rev-vdW-DF2 on r²SCAN+rVV10 geometries run on Y on free-standing graphene with an O_4 divacancy (O substituting rim carbons) (remark: not checked against measurements; leaving the opening costs more) finished: barrier to cross the sheet from its most stable binding site = 1.69 eV
transition-state theory on r²SCAN+rVV10 with RPBE's prefactor run on single aluminum adatom at the B-type step edge, with its triangular microfacet, on cobalt (0001) (remark: this method missed its lab check on barriers; the prefactor is assumed, and may be tenfold off) finished: frequency per pathway of exchange descent at the step edge at 25 °C = 2.6e+10 s⁻¹, frequency per pathway of exchange descent at the step edge at 100 °C = 6.3e+10 s⁻¹
RPBE//r²SCAN+rVV10 run on fluorinated α-Al2O3(0001), with 15.3 F per nm², reaction Al* + 3 F* + 2 Sn(acac)2(g) → Al vacancy + AlF(acac)2(g) + 2 SnF(acac)(g) at a top Al atom (originally bonded to 3 O and 3 F), 1.37 nm² cell (remark: r2SCAN+rVV10 missed its lab check on which materials etch) finished: overall energy of reaction per atom etched = 0.80 eV
r2SCAN run on amorphous InGaZnO4 of low density (4.75 g/cm³), O atom (neighbours Ga at 1.82 Å (which has 4 O), Zn at 1.90 Å (4 O), In at 2.10 Å (4 O); 3.04 Å from the defect) at an O vacancy (charge +1; the missing O was bonded to 1 In and 1 Ga; nearest metals Ga at 1.9 Å, In at 1.9 Å, In at 3.2 Å, Zn at 3.5 Å and Zn at 3.9 Å) (remark: not checked against measurements; a learned potential made the glass; this form is never the stable one in HSE06) finished: contact hyperfine parameter for O-17 = -35.1 MHz, principal ¹⁷O HFCC (smallest in magnitude) = -21.3 MHz, oxygen-17 principal hyperfine parameter A of intermediate magnitude = -21.7 MHz, principal ¹⁷O HFCC (largest in magnitude) = -62.5 MHz
r²SCAN+rVV10//rev-vdW-DF2 run on adsorbed N2H4 on Mo(111) (remark: the same calculation in rev-vdW-DF2 missed its lab check on binding energies) finished: ΔG_ads (harmonic approximation, 200 °C, 10 Pa) = -0.35 eV, ΔG_ads (harmonic approximation, 300 °C, 10 Pa) = -0.10 eV, ΔG_ads (harmonic approximation, 400 °C, 10 Pa) = 0.15 eV
RPBE//rev-vdW-DF2 run on CH3NCH2 on the Mo/Si-terminated (110) surface of tetragonal MoSi2 (remark: the same calculation in rev-vdW-DF2 missed its lab check) finished: energy of adsorption (negative = exothermic) = -1.02 eV, formation energy E_f with respect to gaseous CH4, NH3 and H2 = 2.30 eV
r2SCAN run on a-In–Ga–Zn–O with cation ratio In:Ga:Zn = 1:3:6, O atom (bonded to 1 Ga and 3 Zn; 3.91 Å from the defect) at interstitial H (charge -1; as a hydroxyl; nearest metals Ga at 2.3 Å, Zn at 2.4 Å, Zn at 2.7 Å, Zn at 2.8 Å and In at 3.0 Å) (remark: not checked against measurements; a learned potential made the glass; metals trap two of the electrons, and in HSE06 such forms are almost never as stable as charge +1; without the cell's charged background, about 0.2 eV higher per unit of positive charge; with the core hole its sign may differ) finished: O 1s binding energy shift in the initial-state approximation, relative to the O mean in the pristine film = 0.12 eV, defect-induced initial-state shift in the O 1s binding energy of the same atom = 0.31 eV
r²SCAN ΔSCF run on InP (indium phosphide), magnesium-on-indium substitution, charge -1, atom: In with 4 P at 2.53 to 2.57 Å, 4.1 Å from the defect (remark: such values missed their lab check, which had only other elements; one k-point can split like atoms by about 0.3 eV) finished: In 3d core-level shift relative to the perfect crystal = -0.28 eV, initial-state contribution to the In 3d core-level shift relative to the perfect crystal = -0.29 eV, core-hole screening component of the indium 3d XPS chemical shift vs. the defect-free crystal = 0.01 eV
LAK run on Ta2Co in I4/mcm, r2SCAN structure finished: mean Fermi velocity vF = 3.21 ×10⁵ m/s
ωB97X-D3(BJ) run on gas-phase silylation NiCp2 + SiH4 → Ni(SiH3)Cp + CpH finished: reaction entropy change ΔS at 298 K and a pressure of 1 bar = 71.4 J/(mol K), ΔZPVE from reactants to products = 6.0 kJ/mol
DD-r²SCAN run on 4H-silicon carbide, carbon divacancy (V(C)–V(C)), on the quasi-cubic site of C and the quasi-cubic site of C, net spin 1 μB at charge +1 and 0 μB at charge 0 finished: (+1/0) charge transition level above the VBM = 1.85 eV, (+1/0) charge transition level below the CBM = 1.66 eV
r²SCAN+rVV10 run on S vacancy near the interface of an amorphous Al2O3 layer on a MoS2 monolayer, 1.5 Å into the monolayer MoS2 from interface 2, at a site bonded to 3 Mo (remark: one site in one model; a nearby site is lower; a lower state of another sort isn't counted; a broken-symmetry spin state; the same calculation in HSE06 missed its lab check) finished: effective correlation energy U_eff at charge state -1 = 0.60 eV
r²SCAN+rVV10 run on lone nickel atom on a free-standing one-layer 1H-WSe2 membrane with one missing Se atom in the top face (remark: this method missed its lab check; the path crosses beside the opening) finished: penetration transition-state energy vs. free atom = -1.45 eV, ETS for penetration vs. bulk Ni = 3.40 eV, ETS for penetration vs. adatom on the pristine sheet = 1.15 eV
PBEsol run on Si substituting for Mo at the coincidence interface of tetragonal MoSi2(110) with Si-terminated 3C-SiC(111), one antisite atom per 0.71 nm², matched at 4:9 surface cells, rotated by 0.1°, SiC strained by -2% and -2.3% (remark: not checked against measurements; an idealized interface, with no sites tried inside the SiC) finished: minimum segregation energy over all sites, relative to a substitutional site in bulk MoSi2 (negative if bound) = -3.27 eV
r²SCAN+rVV10 run on H-covered Si(111) with one adatom bound to each topmost Si, etch step (*Si)GeH3 + H2O(g) → *SiH + GeH3(OH)(g) (H2O breaking the last Ge-Si back bond), 1.15 nm² cell (remark: its k-points omit Γ, so the gap may be too wide) finished: computed initial thin-slab band gap including surface states = 1.43 eV, computed gap between the highest occupied and lowest unoccupied levels of the thin slab at the TS, including surface states = 1.43 eV, computed electronic gap of the thin product slab (surface states included, no gas-phase products present) = 1.43 eV
ωB97M-V//ωB97X-D3(BJ) run on gaseous Cu(O2CH), name: (formato)copper finished: Cu 4s weight in the excess-electron MO of the rearranged anion = 74 %, O 2p weight in the excess-electron MO of the rearranged anion = 6 %, contribution from outside the free atoms' occupied shells to the added electron's orbital in the rearranged anion = 14 %, √⟨r²⟩ for the orbital holding the added electron in the rearranged anion = 2.1 Å